cubic AuCa₃O [Pm3̄m] was studied in DFT-r2SCAN, where its states at Fermi level with spin-orbit coupling equals 0.36 per eV per atom. Within DFT-r2SCAN, monoclinic Au₂Cu₆Ga [C2/m] is found to have a states at Fermi level with spin-orbit coupling of 0.28 per eV per atom. Within DFT-r2SCAN, orthorhombic AuGa₄PtSc₂ [Amm2] is found to have a states at Fermi level with spin-orbit coupling of 0.24 per eV per atom. Within r2SCAN+rVV10, orthorhombic AuRbSb [Imma] is found to have a states at Fermi level with spin-orbit coupling of 0.06 per eV per atom. monoclinic SbTe₄Tl₂U [P2/m] was studied in r2SCAN+rVV10, where its states at Fermi level with spin-orbit coupling equals 0.16 per eV per atom. Within DFT-r2SCAN, tetragonal AuCoFe₂N [P4/mmm] is found to have a states at Fermi level with spin-orbit coupling of 0.70 per eV per atom. Within DFT-r2SCAN, Y3CoSn3 [C2/m] is found to have a states at Fermi level with spin-orbit coupling of 0.56 per eV per atom. Within r2SCAN+rVV10, monoclinic Au₂IrSr₈ [C2/m] is found to have a states at Fermi level with spin-orbit coupling of 0.69 per eV per atom. Within r2SCAN+rVV10, orthorhombic Au₂BaInS₄ [I222] is found to have a states at Fermi level with spin-orbit coupling of 0.33 per eV per atom. tetragonal IrPd₄Zn₅ [P4/mmm] was studied in DFT-r2SCAN, where its states at Fermi level with spin-orbit coupling equals 0.27 per eV per atom. Fe2NiPt4Cu [P4mm] was studied in DFT-r2SCAN, where its states at Fermi level with spin-orbit coupling equals 0.69 per eV per atom and its cohesive energy with spin-orbit coupling equals 5.02 eV/atom. Within r2SCAN+rVV10, orthorhombic GeNb₃Te₆ [Pnma] is found to have a states at Fermi level with spin-orbit coupling of 0.33 per eV per atom. Cs2PdICl6 [I4/mmm] was studied in r2SCAN+rVV10, where its states at Fermi level with spin-orbit coupling equals 0.23 per eV per atom. Within DFT-r2SCAN, Hf2Ru5GeB2 [P4/mbm] is found to have a states at Fermi level with spin-orbit coupling of 0.36 per eV per atom. Within DFT-r2SCAN, tetragonal AuCMnSc₂ [P4/mmm] is found to have a states at Fermi level with spin-orbit coupling of 0.33 per eV per atom. Within DFT-r2SCAN, tetragonal H₄Na₄PdPt [P4/mmm] is found to have a states at Fermi level with spin-orbit coupling of 0.06 per eV per atom. Within DFT-r2SCAN, orthorhombic ordered Hf₁.₅Ti₀.₅Sb [Immm] is found to have a states at Fermi level with spin-orbit coupling of 0.36 per eV per atom. AuIn2 [P21/m] was studied in DFT-r2SCAN, where its states at Fermi level with spin-orbit coupling equals 0.38 per eV per atom. Within DFT-r2SCAN, orthorhombic ordered Zr₀.₅Ti₀.₅Ir [Cmcm] is found to have a states at Fermi level with spin-orbit coupling of 0.34 per eV per atom and a cohesive energy with spin-orbit coupling of 6.75 eV/atom. tetragonal AgAu₂Ti [P4/mmm] was studied in DFT-r2SCAN, where its states at Fermi level with spin-orbit coupling equals 0.55 per eV per atom. Within r2SCAN+rVV10, tetragonal Bi₂K₂Sc₂Se [I4/mmm] is found to have a states at Fermi level with spin-orbit coupling of 0.11 per eV per atom. monoclinic Ag₅InSn [C2/c] was studied in DFT-r2SCAN, where its states at Fermi level with spin-orbit coupling equals 0.27 per eV per atom. Ce6PuMg2 [C2/m] was studied in DFT-r2SCAN, where its states at Fermi level with spin-orbit coupling equals 1.42 per eV per atom. tetragonal Au₄BaBi₄ [P4₂/nmc] was studied in r2SCAN+rVV10, where its states at Fermi level with spin-orbit coupling equals 0.47 per eV per atom.